Computed values

Ge on Al's site next to Zn on Al's site in wurtzite AlN in P63mc (charge -1, spin 1/2, about C1 symmetry, nucleus: Al with 4 N at 1.89 to 1.90 Å, 5.22 Å from the atom with the most spin) was studied in DD-PBE0 on HSE06 geometries (remark: this charge is never the stable one; the isotropic part lacks core polarization), where its isotropic component of the aluminum-27 hyperfine interaction equals 13.7 MHz and its axial part b of the aluminum-27 hyperfine interaction (A∥ = A_iso + 2b) equals 0.45 MHz. Within PBEsol on HSE06 geometries, C_O-Zn_Al in sapphire (alumina) (charge -1, spin 1, about C1 symmetry, nucleus: Al with 5 O at 1.87 to 2.01 Å and 1 C at 1.91 Å, 1.91 Å from the atom with the most spin) (remark: the isotropic part lacks core polarization) is found to have an isotropic component of the aluminum-27 hyperfine interaction of -23.5 MHz and an axial part b of the aluminum-27 hyperfine interaction (A∥ = A_iso + 2b) of 1.21 MHz.